{"formula": "Ca5Pb2SbBr16", "sg": "P1", "xc": "HSEsol", "computed smallest direct gap [eV]": 2.35, "D_calc [g/cc]": 3.91, "energy relative to the most stable decomposition products [meV atom⁻¹]": 58}
{"formula": "In2GeS", "sg": "I-42d, #122", "xc": "HSE06", "computed smallest direct gap [eV]": 0.62, "computed band gap with SOC [eV]": 0.60}
{"formula": "CuInTeS", "sg": "Cc", "xc": "HSE06+D3", "computed smallest direct gap [eV]": 1.26, "computed band gap with SOC [eV]": 1.17, "D_calc [g/cc]": 5.74, "energy relative to the most stable decomposition products [meV atom⁻¹]": 21}
{"formula": "Ge(TeO3)2", "sg": "P21/c", "xc": "HSE06", "computed smallest direct gap [eV]": 5.45, "computed band gap with SOC [eV]": 5.30}
{"formula": "NaSmTe2", "sg": "R-3m, #166", "xc": "HSE06", "remark": "4f levels left out", "computed smallest direct gap [eV]": 2.83, "computed band gap with SOC [eV]": 1.44}
{"formula": "KNa3WO5", "sg": "C2/m, #12", "xc": "HSE06", "computed smallest direct gap [eV]": 5.39}
{"formula": "K2CdSiS4", "sg": "C2", "xc": "HSE06", "computed smallest direct gap [eV]": 3.98, "computed band gap with SOC [eV]": 3.82}
{"formula": "MgZnTeS", "sg": "P3m1", "xc": "HSE06", "computed smallest direct gap [eV]": 2.41, "computed band gap with SOC [eV]": 2.12, "D_calc [g/cc]": 3.99, "energy relative to the most stable decomposition products [meV atom⁻¹]": 60}
{"formula": "24R-SiC", "xc": "HSE06", "computed smallest direct gap [eV]": 3.80, "expt.": "SiC (3C, F-43m): smallest direct gap 6.0 eV (298 K)"}
{"formula": "YBi3O6", "sg": "Ia-3, #206", "xc": "HSE06", "computed smallest direct gap [eV]": 3.66}
{"formula": "double perovskite Ba2CaMoO6", "xc": "HSE06", "computed smallest direct gap [eV]": 3.51, "computed band gap with SOC [eV]": 3.45}
{"formula": "K3Au3Sb2", "sg": "R-3m, #166", "xc": "HSE06", "computed smallest direct gap [eV]": 1.42, "computed band gap with SOC [eV]": 1.10}
{"formula": "Ga2VO4", "sg": "Imma, #74", "xc": "HSE06", "computed smallest direct gap [eV]": 0.79}
{"formula": "C4S6", "sg": "P21/c, #14", "xc": "HSE06", "computed smallest direct gap [eV]": 2.35}
{"formula": "Cd2ZnO3", "sg": "Imm2", "xc": "HSE06", "computed smallest direct gap [eV]": 1.26, "computed band gap with SOC [eV]": 1.25}
{"formula": "LiPrTiO4", "sg": "P4/nmm, #129", "xc": "HSE06", "remark": "4f levels left out", "computed smallest direct gap [eV]": 4.16, "computed band gap with SOC [eV]": 4.06}